Simulation summary

1. CuAsO4 (space group I-4): HSE06 calculated E_gap 2.38 eV
2. CePt4In (space group F-43m): r²SCAN calculated E_gap 0.00 eV; vs experimental value: band gap = 0 eV (cubic, a metal, no gap)
3. rubidium potassium silver chloride RbKAgCl3 (space group P2_1/m, monoclinic): HSE06 calculated E_gap 4.11 eV
4. CoAs2 (cobalt diarsenide) (space group Pbca, orthorhombic): r²SCAN calculated E_gap 0.58 eV; vs experimental value: CoAs2 (P21/c): band gap = 0.35 eV (thermal gap, approximate)
5. SrTi(AsO4)2 (space group P-3, trigonal): HSE06 calculated E_gap 4.31 eV
6. Cs2HPO3 (space group Pnma, orthorhombic): r²SCAN calculated E_gap 5.53 eV
7. thorium plutonium oxide ThPu2O6 (space group P-3m1, trigonal): r²SCAN+U calculated E_gap 1.89 eV
8. calcium gadolinium copper telluride CaGdCuTe3 (space group Cmcm, orthorhombic): HSE06 calculated E_gap 1.08 eV
9. CH3N4NaO2 (space group P2_1/c, monoclinic): HSE06 calculated E_gap 5.28 eV
10. calcium copper oxide CaCuO2 (space group P2_1/m, monoclinic): HSE06 calculated E_gap 3.02 eV; vs experimental value: CaCuO2 (P4/mmm): band gap = 1.5 eV
11. rubidium lead scandium chloride RbPbScCl6 (space group P-31c, trigonal): HSE06 calculated E_gap 5.03 eV
12. cesium lanthanum actinium sulfide Cs3LaAc2S6 (space group C2/m, monoclinic): HSE06 calculated E_gap 3.49 eV